Computed values

compound; system; functional; remark; result
am-InGaZnO4; "Ga atom (bonded to 5 O; 2.93 Å from the defect) at interstitial H (charge -1; as H on metal; nearest metals Zn at 1.7 Å, Ga at 1.8 Å, Zn at 2.7 Å, Ga at 2.9 Å and Zn at 3.0 Å)"; LAK on r²SCAN geometries; "such values missed their lab check; a learned potential made the glass; usually not the lowest form at this charge"; quadrupole coupling C_Q of ⁷¹Ga 16.1 MHz
amorphous indium gallium zinc oxide with an atomic ratio of In:Ga:Zn = 1:3:6; "Ga atom (bonded to 4 O; 3.89 Å from the defect) at interstitial H (charge -1; as a hydroxyl; nearest metals Zn at 2.3 Å, Zn at 2.4 Å, Ga at 2.4 Å, Zn at 2.7 Å and Zn at 2.9 Å)"; LAK on r²SCAN geometries; "such values missed their lab check; a learned potential made the glass; metals trap two of the electrons, and in HSE06 such forms are almost never as stable as charge +1"; quadrupole coupling C_Q of ⁷¹Ga 23.5 MHz
amorphous Ga2O3; "Ga atom (bonded to 5 O; 3.47 Å from the defect) at an O vacancy holding one H (charge +1; as H on metal; the missing O was bonded to 3 Ga; nearest metals Ga at 1.7 Å, Ga at 2.5 Å, Ga at 2.6 Å, Ga at 3.6 Å and Ga at 3.6 Å)"; LAK on r²SCAN geometries; "such values missed their lab check; a learned potential made the glass; includes a lasting rearrangement of the glass; the sign means little, as η is near 1"; quadrupole coupling C_Q of ⁷¹Ga 9.9 MHz
amorphous indium gallium zinc oxide with an atomic ratio of In:Ga:Zn = 2:2:1; "Ga atom (bonded to 4 O; 2.87 Å from the defect) at interstitial H (charge +1; as a hydroxyl; nearest metals Ga at 2.4 Å, In at 2.5 Å, Zn at 2.8 Å, Ga at 2.9 Å and In at 3.4 Å)"; LAK on r²SCAN geometries; "such values missed their lab check; a learned potential made the glass"; quadrupole coupling C_Q of ⁷¹Ga 21.6 MHz
amorphous indium gallium zinc oxide with an atomic ratio of In:Ga:Zn = 3:1:2; "Ga atom (neighbours O at 1.83, 1.84 and 1.85 Å; H at 1.60 Å; nearest metal Ga at 3.10 Å; 1.6 Å from the defect) at an O vacancy holding two H (charge +2; as one H on metal and a hydroxyl; the missing O was bonded to 2 In and 1 Ga; nearest metals Ga at 1.8 Å, In at 2.2 Å, In at 2.4 Å, Ga at 3.4 Å and Zn at 3.5 Å)"; r2SCAN; "such values missed their lab check; a learned potential made the glass"; "quadrupole coupling C_Q of ⁷¹Ga 6.4 MHz; field-gradient asymmetry η 0.70"
amorphous In-Ga-O with In:Ga = 1:1; "Ga atom (bonded to 4 O; 2.82 Å from the defect) at interstitial H (charge -1; as a hydroxyl; nearest metals Ga at 2.5 Å, In at 2.7 Å, Ga at 2.8 Å, In at 3.1 Å and Ga at 3.3 Å)"; r2SCAN; "such values missed their lab check; a learned potential made the glass; it may ionize in a larger cell; metals trap two of the electrons, and in HSE06 such forms are almost never as stable as charge +1; includes a lasting rearrangement of the glass"; "quadrupole coupling C_Q of ⁷¹Ga -9.1 MHz; field-gradient asymmetry η 0.59"
amorphous In-Ga-O with In:Ga = 1:2; "Ga atom (bonded to 5 O; 3.97 Å from the defect) at an O vacancy holding one H (charge -1; as H on metal; the missing O was bonded to 4 Ga; nearest metals Ga at 1.7 Å, Ga at 2.0 Å, Ga at 2.2 Å, Ga at 2.2 Å and Ga at 3.3 Å)"; LAK on r²SCAN geometries; "such values missed their lab check; a learned potential made the glass; it may ionize in a larger cell; metals trap two of the electrons, and in HSE06 such forms are almost never as stable as charge +1"; quadrupole coupling C_Q of ⁷¹Ga -27.2 MHz
amorphous indium gallium zinc oxide with an atomic ratio of In:Ga:Zn = 2:1:1; Ga atom (bonded to 5 O at 1.81 to 2.16 Å), pristine, quenched model 7; r2SCAN; "such values missed their lab check; a learned potential made the glass"; "quadrupole coupling C_Q of ⁷¹Ga 18.7 MHz; field-gradient asymmetry η 0.61"